Computed values

Within DFT-r2SCAN, the Ga₃PtSr (100) surface (I4mm, No. 107) (film thickness 8.7 Å) is found to have an average DOS within approximately ±0.2 eV of the Fermi level of 0.437 states/eV per atom.
AlCo₂Ti (Imm2, No. 44) was studied in DFT (LDA), where its average DOS within approximately ±0.2 eV of the Fermi level equals 0.628 states/eV per atom and its ⟨v_F⟩ equals 2.827 10⁵ m/s.
the CuTeSe (001) surface (P2₁3, No. 198) (film thickness 6.3 Å) was studied in DFT-r2SCAN, where its average DOS within approximately ±0.2 eV of the Fermi level equals 0.796 states/eV per atom.
the α-Bi₂Rh (001) surface (film thickness 6.2 Å) was studied in DFT-r2SCAN, where its average DOS within approximately ±0.2 eV of the Fermi level equals 0.392 states/eV per atom.
The (110) surface of NbCuAl (I4mm) (16.2 Å film) was studied in MS1, where its average DOS within approximately ±0.2 eV of the Fermi level equals 0.466 states/eV per atom.
Sc2GeTe (R3m) was studied in DFT (LDA), where its average DOS within approximately ±0.2 eV of the Fermi level equals 0.302 states/eV per atom and its ⟨v_F⟩ equals 4.059 10⁵ m/s.
the Al₃Ni₂Ru₃Ti₂ (110) surface (P4mm, No. 99) (film thickness 8.5 Å) was studied in HISS, where its average DOS within approximately ±0.2 eV of the Fermi level equals 0.296 states/eV per atom.
Within DFT-r2SCAN, Rh₄Cr₃Mo (I4/mmm, No. 139) (remark: not the ground state; doubtful) is found to have an average DOS within approximately ±0.2 eV of the Fermi level of 0.895 states/eV per atom, a spin polarization around the Fermi energy of 5.77 % and a maximum local spin moment of 2.523 μB.
Within r²SCAN+rVV10, the MnBa₃N₃ (0001) surface (P6₃/m, No. 176) (film thickness 13.6 Å) is found to have an average DOS within approximately ±0.2 eV of the Fermi level of 0.332 states/eV per atom, a spin polarization around the Fermi energy of 90.38 % and a maximum local spin moment of 1.298 μB.
Within HSE03, the (100) surface of Ti4NbN4 (I4/m) (6.7 Å film) is found to have an average DOS within approximately ±0.2 eV of the Fermi level of 0.468 states/eV per atom.
the In₂Pt₂Sr (010) surface (C2/m, No. 12) (film thickness 8.8 Å) was studied in WC, where its average DOS within approximately ±0.2 eV of the Fermi level equals 0.544 states/eV per atom.
PtSnVS₆ (Cm, No. 8) was studied in rVV10, where its average DOS within approximately ±0.2 eV of the Fermi level equals 0.452 states/eV per atom, its spin polarization around the Fermi energy equals 83.03 % and its maximum local spin moment equals 1.102 μB.